First-principles data

## zinc-blende GaP, under biaxial strain of +2% in the (110) plane, other dimensions fixed
GLLB-SC results
CBM effective mass: 0.21 m_e
measured: unstrained GaP (zincblende, F-43m): electron mass 0.35 m_e

## rhombohedral TaNb2C3 (R32), -1.5% axial strain in the [0001] direction
PET-MAD-S 1.6 (machine-learned potential) results
E(ε) − E(0): 5.274 meV atom⁻¹
longitudinal stress in uniaxial tension (+) or compression (−): -9.585 GPa